monoclinic ZrO2 (P21/c), Cl on O's site next to N on O's site, charge +1, spin 1/2, on the O site with 3 Zr at a mean 2.09 Å and the O site with 3 Zr at a mean 2.09 Å, about C1 symmetry, nucleus: Zr with 5 O at 2.05 to 2.19 Å, 1 N at 2.23 Å and 1 Cl at 2.45 Å, 2.23 Å from the atom with the most spin / PBEsol on HSE06 geometries (remark: this charge is never the stable one) / C_Q(⁹¹Zr) -30.2 MHz / ∫(ρ↑ − ρ↓) dV over the atom's Voronoi cell -0.009 electrons